Computed values

Fe on Os's site at the I2 stacking fault on (0001) in Os (P63/mmc) was studied in DFT-r2SCAN, where its magnetic moment of Fe at the site nearest the fault plane equals 2.79 μB and its μ(Fe) far from the fault equals 2.54 μB.
Within DFT-r2SCAN, vacancy-assisted Fe migration in titanium (P6₃/mmc) (on the Ti sublattice, in a pair with one Ti vacancy) is found to have a magnetic moment of Fe in the lowest-energy state of 2.78 μB, a relaxation volume in the lowest-energy state of -10.7 Å3 and a d_min(Fe-Ti) in the lowest-energy configuration of 2.77 angstrom.